Calculated properties

r2SCAN meta-GGA gives Sc3Ni4Zn4 [Immm] an interband ε2 at 0.5 eV of 106, an interband ε2 at 0.75 eV of 78, an interband ε2 at 1 eV of 48, an interband ε2 at 1.25 eV of 38, an interband ε2 at 1.5 eV of 29 and an interband ε2 at 2 eV of 21.

r2SCAN meta-GGA gives Nb7B6C3 [Cmmm, no. 65] a color coordinate L* of 82, a redness (a*) of -4, a CIELAB b* (+ yellow, − blue) of 1 and a C* value in CIELAB color space of 4.

r2SCAN meta-GGA gives Hf2Pt9Au [P4/mmm] a DOS at EF with SOC of 0.65 per eV per atom.

r2SCAN meta-GGA gives YNi2Cu3 [P6/mmm, no. 191] a single-crystal elastic constant C11 of 218 GPa, a single-crystal elastic constant C12 of 103 GPa, a single-crystal elastic constant C13 of 91.7 GPa, a single-crystal elastic constant C33 of 262 GPa and a single-crystal elastic constant C44 of 62.3 GPa.

r2SCAN meta-GGA gives Pd5Te6 [C2/m, no. 12] a color coordinate L* of 90, a redness (a*) of -2, a CIELAB b* (+ yellow, − blue) of 12 and a C* value in CIELAB color space of 13.

r2SCAN meta-GGA predicts that Cs7Au5H2 [Immm, no. 71] has a reflectance (λ = 450 nm) of 12 %, a reflectance (λ = 550 nm) of 8 %, a reflectance (λ = 633 nm) of 7 % and a reflectance (λ = 650 nm) of 7 %.

HSE06 hybrid DFT predicts that CsBa2LaBr8 [Pmmm, no. 47] has a computed smallest valence-to-conduction band separation at the same k-point of 4.45 eV, a computed SOC-corrected band gap of 4.40 eV and a computed SOC-corrected minimum direct gap of 4.40 eV.

r2SCAN meta-GGA gives Zr2MoNi [P4/mmm, no. 123] a plasma frequency ωp of 4.46 eV, a root mean square (RMS) electron velocity on the Fermi surface of 4.04 ×10⁵ m/s, a ρ·λ of 10.9 ×10⁻¹⁶ Ω m², a min. plasma freq. of 4.23 eV, a maximum Drude plasma frequency of 4.58 eV and a resistivity–mean free path product along the best axis of 9.72 ×10⁻¹⁶ Ω m².

r2SCAN meta-GGA gives MgNiPdZn [I-4m2, no. 119] a maximum ρλ over the transport axes of 16.1 ×10⁻¹⁶ Ω m².

r2SCAN meta-GGA gives KLiSeO3·2H2O [P1, no. 1] an electron density-of-states effective mass of 2.1 m_e, an effective density of states for electrons at T = 300 K of 7.8e+19 cm^-3, an energy distance from the lowest conduction band to the next of 0.34 eV, an effective mass (holes) of 5.0 m_e, a hole density-of-states effective mass of 11 m_e and a valence band effective density of states Nv at 300 K of 9.5e+20 cm^-3.

HSE06 hybrid DFT gives Ba4BiSbO8 [Cmmm, no. 65] a computed smallest valence-to-conduction band separation at the same k-point of 3.23 eV, a computed SOC-corrected band gap of 2.47 eV and a computed SOC-corrected minimum direct gap of 3.02 eV.

r2SCAN+rVV10 predicts that MnPdTe4 [C2/m, no. 12] has a DOS at EF with SOC of 0.41 per eV per atom.

r2SCAN meta-GGA predicts that Mg2IrPd [P4/mmm] has a V/N of 15.1 Å3/atom.

r2SCAN+U gives spinel manganese gallate an electron effective mass m* of 0.30 m_e.

r2SCAN meta-GGA predicts that RhPt8Al2 [C2/m] has an occupation n_4d per Rh atom of 8.3, an occupied Rh 4d band centre relative to EF of -2.32 eV, an occupation n_5d per Pt atom of 9.0, an occupied Pt 5d band centre relative to EF of -3.54 eV, an occupation n_3p per Al atom of 2.2 and an occupied Al 3p band centre relative to EF of -5.04 eV.

r2SCAN meta-GGA gives MgNbB4 [Immm, no. 71] a real permittivity ε′ at 633 nm of 1.2 and an imaginary part of the relative permittivity at 633 nm of 16.

r2SCAN meta-GGA predicts that BaNb3O7N [Cm, no. 8] has an energy spacing of the two uppermost valence bands of 0.39 eV.

r2SCAN+rVV10 gives Fr2NaInBi2 [Ibam, no. 72] an E_f of -0.53 eV/atom.

r2SCAN meta-GGA gives Y5Mg4Ga [P4/mmm] a net spin moment of 0.09 μ_B/atom.

r2SCAN+rVV10 predicts that RbK3Tl4Cl8 [R-3m, no. 166] has an E_f of -1.73 eV/atom.

r2SCAN meta-GGA predicts that MgGa6Sn [Amm2] has a mean atoms-in-molecules (AIM) charge on Mg of 1.55 e, a mean atoms-in-molecules (AIM) charge on Ga of -0.21 e and a mean atoms-in-molecules (AIM) charge on Sn of -0.28 e.

r2SCAN+rVV10 predicts that CaLa2Bi3 [Immm, no. 71] has a color coordinate L* of 63, a redness (a*) of 0.00, a CIELAB b* (+ yellow, − blue) of -3 and a C* value in CIELAB color space of 3.

r2SCAN meta-GGA predicts that ScCo2P2 [P4/nmm, no. 129] has an E_f of -0.92 eV/atom.

r2SCAN meta-GGA predicts that SrNiSn [P4/nmm, no. 129] has a color coordinate L* of 72, a redness (a*) of 3, a CIELAB b* (+ yellow, − blue) of 4 and a C* value in CIELAB color space of 5.